Computed values

At the PBE0 level, a neutral Sc-on-Cd antisite in CdSc2O4 (Fd-3m) (28-atom cell) (remark: doubtful) shows a net spin moment of the cell of 0.000 μB and a largest spin moment on one atom of 0.000 μB. At the HSE level, Sn_{Mn} in InMnO3 (P6_3/mmc) (25% Sn doping) (remark: not the ground state) shows a net spin moment of the cell of 12.29 μB and a largest spin moment on one atom of 3.358 μB. According to RPBE, a vanadium-on-Hf substitution in Ba3ZrHf2O9 (P4/mmm) (1/4 substitution) (remark: doubtful) has a net spin moment of the cell of 1 μB. According to PBE+D3(BJ), a neutral Mo vacancy (site 2 of 3) in MoSSe (Cm) (27-atom cell) (remark: doubtful: the moment doesn't fit the electron count, so bands are partly filled on this k-mesh) has a net spin moment of the cell of 1.409 μB and a largest spin moment on one atom of 0.128 μB.